Calculated properties

| formula | symmetry | case | method | remark | result |
|---|---|---|---|---|---|
| V4O7 | P-1 | neutral V vacancy | r²SCAN+U | - | change of the net moment by a vacancy -5 μB |
| Cd4Te3Se | Pmm2 | - | an optimally tuned hybrid (PBE-based, with a spin-orbit correction) | - | calculated excess of the least direct gap over the band gap, by the optimally tuned hybrid 0.00 eV |
| monoclinic sulfuryl azide fluoride | Cc | C atom occupying a N lattice site | the study of a defect (r²SCAN+rVV10, along one configuration coordinate) | - | width of the defect's emission band at half its height, at 300 K 0.70 eV; defect's Huang-Rhys factor 6.1 |
| Co7NiSi16 | Fm-3m | (331) surface, no spin | r²SCAN | - | surface energy 1.89 J/m2 |
| orthorhombic NaCaMnO4 (sodium calcium manganese oxide) | Pnma | - | r²SCAN+U | - | energy of formation -2.22 eV/atom |
| orthorhombic K2Pd3Se4 (potassium palladium selenide) | Fddd | neutral Se vacancy defect | r²SCAN+rVV10 | - | change of the net moment by a vacancy 0.00 μB |
| Cu15Si4 | I-43d | (111) surface | RPBE | - | adsorption energy of O by RPBE 0.11 eV; adsorption energy of CO by RPBE -0.83 eV; adsorption energy of O less that of CO by RPBE 0.94 eV |
| orthorhombic copper(II) tetracyanonickelate | Cmcm | - | r²SCAN+rVV10 | - | energy of formation 0.38 eV/atom |
| GdNiO3 | Pnma | - | r²SCAN+U | - | energy of formation -2.45 eV/atom |
| elemental silicon | - | - | derived from HSE06, and from the study of doping limits (r²SCAN, against HSE06's band edges) | - | span between the two doping limits 3.77 eV |
| 1T-VTe2 | P-3m1 | - | vdW-DF-cx | - | net moment 0.00 μB/atom |
| orthorhombic Ge1 Pt1 S1 | Pca2_1 | - | r²SCAN | - | electronic permittivity by r2SCAN 15.80 |
| trigonal SrCd2Sb2 (strontium cadmium antimonide) | P-3m1 | (10-13) face | r²SCAN+rVV10 | - | surface energy 0.64 J/m2 |
| triclinic PdAg2Au2 intermetallic | P-1 | - | r²SCAN | - | density 14.09 g/cm³; energy above competing phases 17 meV/atom; cohesive energy 3.43 eV/atom; states at Fermi level 0.27 per eV per atom |
| Cu2MgSn3S8 | R-3m | - | r²SCAN+rVV10 | - | bulk modulus 79 GPa |
| (011) monoclinic F1 O3 Se1 Y1 surface | P2_1/c | - | r²SCAN+rVV10 | about 0.8 eV more on a face of like energy | semilocal electron affinity 2.62 eV; semilocal ionisation energy 7.41 eV |
| LaBr2F | P63/mmc | - | r²SCAN | - | energy of formation -3.06 eV/atom |
| orthorhombic ordered TiGe0.5Si1.5 | C222_1 | H interstitial | r²SCAN | - | binding energy of one added H atom -0.49 eV; volume that one added H atom takes up 2.8 Å³; change of the cell's net moment with one H atom added 0.00 μB |
| Ni5Ga2Sb | I4/mmm | - | r²SCAN | the magnetic order is undecided | net moment 0.05 μB/atom |
| orthorhombic Pb7Sn8MoTe16 (lead tin molybdenum telluride) | Fmm2 | (010) face | r²SCAN+rVV10 | - | surface energy 0.43 J/m2 |
| orthorhombic Sc3RhSi3 (scandium rhodium silicide) | Pnma | - | r²SCAN | - | mean energy of a set of vacancies 2.09 eV |
| Ba3Ga3NbSi2O14 | P321 | - | HSE06 | - | calculated least direct gap 5.30 eV; calculated band gap with spin-orbit coupling 5.19 eV |
| MnRhAs | P-62m | - | r²SCAN | - | shear modulus 53 GPa; Young's modulus 142 GPa |
| triclinic YCu8Mn7O16 (yttrium copper manganese oxide) | P-1 | - | r²SCAN+U | - | volume 12.0 Å³/atom |
| tetragonal Cu3 Ge1 S4 | I-42m | - | r²SCAN+rVV10 | - | bulk modulus 91 GPa |
| orthorhombic Ag3AuGa intermetallic | Pnma | - | r²SCAN | - | energy of formation -0.04 eV/atom |
| (102) tetragonal As1 Nb5 Si2 surface | I4/mcm | - | r²SCAN | - | work function 4.09 eV |
| monoclinic O24 Sb15 Y1 | Pm | - | r²SCAN, averaged at 300 K, over all directions | - | mean hole mass 5.67 mₑ |
| cubic Ni2GaO4 (nickel gallium oxide) | Fd-3m | (100) face | r²SCAN | - | surface energy 1.29 J/m2 |
| tetragonal CaZnBi2 intermetallic | P4/nmm | - | r²SCAN+rVV10, harmonic | - | lowest optical phonon at Γ (negative if imaginary) by r2SCAN 35 cm⁻¹; highest phonon at Γ without the LO shift by r2SCAN 172 cm⁻¹; lowest phonon among the waves that double the cell (negative if imaginary) by r2SCAN 16 cm⁻¹; most imaginary phonon (negative, or 0 if there is none) by r2SCAN 0 cm⁻¹; top of the phonon spectrum by r2SCAN 172 cm⁻¹; mean phonon frequency by r2SCAN 94 cm⁻¹ |
| sapphire (aluminum(III) oxide) | - | Na interstitial | r²SCAN | - | volume that one added Na atom takes up 17.7 Å³; change of the cell's net moment with one Na atom added 0.00 μB |
| trigonal Ba1 Mn1 O6 Te1 | P312 | element: Mn | PBEsol+U+V (U and V by linear response) | - | largest moment of an atom by PBEsol+U+V 2.79 μB |